DFT results

Q: What does r2SCAN give for a Zn atom (bonded to 4 O; 3.49 Å from the defect) at an O vacancy (charge 0; the missing O was bonded to 1 In and 3 Zn; nearest metals Zn at 1.5 Å, Zn at 2.0 Å, Zn at 2.4 Å, In at 2.5 Å and Zn at 3.1 Å) in amorphous indium zinc oxide with an atomic In:Zn ratio of 1:5 (remark: not checked against measurements; a learned potential made the glass; with the core hole its sign may differ)?
A: The initial-state Zn 1s core-level binding energy shift relative to the Zn average in the defect-free film is 0.30 eV and the defect-induced initial-state shift in the Zn 1s binding energy of the same atom is 0.00 eV.

Q: What does r2SCAN give for a Zn atom (bonded to 4 O; 3.48 Å from the defect) at interstitial H (charge +1; as a hydroxyl; nearest metals Ga at 2.4 Å, Zn at 2.4 Å, Zn at 2.5 Å, Ga at 2.6 Å and Zn at 2.7 Å) in amorphous gallium zinc oxide with an atomic Ga:Zn ratio of 1:5 (remark: not checked against measurements; a learned potential made the glass; without the cell's charged background, about 0.2 eV higher per unit of positive charge; with the core hole its sign may differ)?
A: The initial-state Zn 1s core-level binding energy shift relative to the Zn average in the defect-free film is 0.07 eV and the defect-induced initial-state shift in the Zn 1s binding energy of the same atom is 0.05 eV.

Q: What does r2SCAN give for a Zn atom (bonded to 4 O; 3.73 Å from the defect) at an O vacancy (charge +2; the missing O was bonded to 3 Ga and 1 Zn; nearest metals Ga at 1.9 Å, Ga at 2.3 Å, Zn at 2.5 Å, Ga at 2.8 Å and Ga at 3.0 Å) in amorphous gallium zinc oxide with an atomic Ga:Zn ratio of 5:1 (remark: not checked against measurements; a learned potential made the glass; includes a lasting rearrangement of the glass; without the cell's charged background, about 0.2 eV higher per unit of positive charge; with the core hole its sign may differ)?
A: The initial-state Zn 1s core-level binding energy shift relative to the Zn average in the defect-free film is 0.17 eV and the defect-induced initial-state shift in the Zn 1s binding energy of the same atom is -0.05 eV.

Task: estimate the r2SCAN result for a Zn atom (bonded to 4 O; 2.44 Å from the defect) at interstitial H (charge +1; as a hydroxyl; nearest metals Zn at 2.4 Å, In at 2.5 Å, Zn at 2.5 Å, In at 2.9 Å and Zn at 3.1 Å) in amorphous indium zinc oxide with an atomic In:Zn ratio of 2:1 (remark: not checked against measurements; a learned potential made the glass; without the cell's charged background, about 0.2 eV higher per unit of positive charge; with the core hole its sign may differ).
Answer: initial-state Zn 1s core-level binding energy shift relative to the Zn average in the defect-free film -0.42 eV and defect-induced initial-state shift in the Zn 1s binding energy of the same atom 0.13 eV

Q: What does r2SCAN give for a Zn atom (bonded to 4 O; 3.20 Å from the defect) at interstitial H (charge +1; as a hydroxyl; nearest metals Ga at 2.4 Å, Zn at 2.6 Å, Zn at 2.6 Å, Ga at 2.6 Å and Zn at 2.7 Å) in amorphous gallium zinc oxide with an atomic Ga:Zn ratio of 1:1 (remark: not checked against measurements; a learned potential made the glass; without the cell's charged background, about 0.2 eV higher per unit of positive charge; with the core hole its sign may differ)?
A: The initial-state Zn 1s core-level binding energy shift relative to the Zn average in the defect-free film is -0.11 eV and the defect-induced initial-state shift in the Zn 1s binding energy of the same atom is 0.17 eV.

Q: What does r2SCAN give for a Zn atom (bonded to 5 O; to 4 O without the defect; 2.67 Å from the defect) at interstitial H (charge -1; as a hydroxyl; nearest metals Zn at 2.5 Å, Zn at 2.6 Å, Zn at 2.7 Å, Zn at 2.7 Å and Zn at 2.8 Å) in amorphous In-Zn oxide (In:Zn = 1:3) (remark: not checked against measurements; a learned potential made the glass; it may ionize in a larger cell; metals trap two of the electrons, and in HSE06 such forms are almost never as stable as charge +1; includes a lasting rearrangement of the glass; without the cell's charged background, about 0.2 eV higher per unit of positive charge; with the core hole its sign may differ)?
A: The initial-state Zn 1s core-level binding energy shift relative to the Zn average in the defect-free film is 0.21 eV and the defect-induced initial-state shift in the Zn 1s binding energy of the same atom is 0.02 eV.

Task: estimate the r2SCAN result for a Zn atom (neighbours O at 1.92, 1.92 and 2.07 Å; H at 1.68 Å; nearest metal Zn at 2.67 Å; 1.68 Å from the defect) at interstitial H (charge -1; as H on metal; nearest metals Zn at 1.7 Å, Zn at 1.7 Å, Zn at 3.1 Å, Zn at 3.1 Å and Zn at 3.3 Å) in amorphous InGaZnO_x (In/Ga/Zn molar ratio 1/3/6) (remark: not checked against measurements; a learned potential made the glass; usually not the lowest form at this charge; without the cell's charged background, about 0.2 eV higher per unit of positive charge; with the core hole its sign may differ).
Answer: initial-state Zn 1s core-level binding energy shift relative to the Zn average in the defect-free film 0.21 eV and defect-induced initial-state shift in the Zn 1s binding energy of the same atom -0.05 eV

Task: estimate the r2SCAN result for a Zn atom (with a share of the trapped electrons; neighbours O at 1.94, 1.99 and 2.08 Å; nearest metal Zn at 2.43 Å; 4.3 Å from the defect) at an O vacancy holding one H (charge -1; as H on metal; the missing O was bonded to 2 Ga and 2 Zn; nearest metals Ga at 1.8 Å, Zn at 2.2 Å, Ga at 2.4 Å, Zn at 3.3 Å and Ga at 3.6 Å) in amorphous InGaZnO_x (In/Ga/Zn molar ratio 1/3/2) (remark: not checked against measurements; a learned potential made the glass; metals trap two of the electrons, and in HSE06 such forms are almost never as stable as charge +1; without the cell's charged background, about 0.2 eV higher per unit of positive charge; with the core hole its sign may differ).
Answer: initial-state Zn 1s core-level binding energy shift relative to the Zn average in the defect-free film 0.41 eV and defect-induced initial-state shift in the Zn 1s binding energy of the same atom 0.37 eV

Q: What does r2SCAN give for a Zn atom (bonded to 4 O and 1 H; to 4 O without the defect; 1.70 Å from the defect) at an O vacancy holding one H (charge -1; as H on metal; the missing O was bonded to 4 Zn; nearest metals Zn at 1.6 Å, Zn at 1.6 Å, Zn at 1.8 Å, Zn at 2.1 Å and Zn at 3.3 Å) in amorphous indium zinc oxide with an atomic In:Zn ratio of 1:2 (remark: not checked against measurements; a learned potential made the glass; it may ionize in a larger cell; metals trap two of the electrons, and in HSE06 such forms are almost never as stable as charge +1; without the cell's charged background, about 0.2 eV higher per unit of positive charge; with the core hole its sign may differ)?
A: The initial-state Zn 1s core-level binding energy shift relative to the Zn average in the defect-free film is 0.05 eV and the defect-induced initial-state shift in the Zn 1s binding energy of the same atom is -0.19 eV.

Q: What does r2SCAN give for a Zn atom (bonded to 4 O; 3.98 Å from the defect) at an O vacancy (charge +2; the missing O was bonded to 1 Ga and 2 Zn; nearest metals Zn at 2.4 Å, Ga at 2.4 Å, Zn at 3.0 Å, Zn at 3.2 Å and Zn at 3.5 Å) in amorphous gallium zinc oxide with an atomic Ga:Zn ratio of 1:2 (remark: not checked against measurements; a learned potential made the glass; without the cell's charged background, about 0.2 eV higher per unit of positive charge; with the core hole its sign may differ)?
A: The initial-state Zn 1s core-level binding energy shift relative to the Zn average in the defect-free film is -0.48 eV and the defect-induced initial-state shift in the Zn 1s binding energy of the same atom is -0.31 eV.

Task: estimate the r2SCAN result for a Zn atom (bonded to 4 O; 3.92 Å from the defect) at interstitial H (charge -1; as a hydroxyl; nearest metals Zn at 2.4 Å, In at 2.5 Å, Zn at 2.6 Å, Zn at 3.0 Å and In at 3.0 Å) in amorphous In-Ga-Zn oxide (In:Ga:Zn = 2:1:2) (remark: not checked against measurements; a learned potential made the glass; it may ionize in a larger cell; metals trap two of the electrons, and in HSE06 such forms are almost never as stable as charge +1; includes a lasting rearrangement of the glass; without the cell's charged background, about 0.2 eV higher per unit of positive charge; with the core hole its sign may differ).
Answer: initial-state Zn 1s core-level binding energy shift relative to the Zn average in the defect-free film 0.27 eV and defect-induced initial-state shift in the Zn 1s binding energy of the same atom 0.07 eV

Task: estimate the r2SCAN result for a Zn atom (bonded to 4 O; 2.44 Å from the defect) at interstitial H (charge -1; as H on metal; nearest metals In at 1.8 Å, Zn at 2.4 Å, Zn at 2.5 Å, In at 2.8 Å and Zn at 3.0 Å) in amorphous InGaZnO_x (In/Ga/Zn molar ratio 2/1/3) (remark: not checked against measurements; a learned potential made the glass; usually not the lowest form at this charge; without the cell's charged background, about 0.2 eV higher per unit of positive charge; with the core hole its sign may differ).
Answer: initial-state Zn 1s core-level binding energy shift relative to the Zn average in the defect-free film 0.10 eV and defect-induced initial-state shift in the Zn 1s binding energy of the same atom -0.02 eV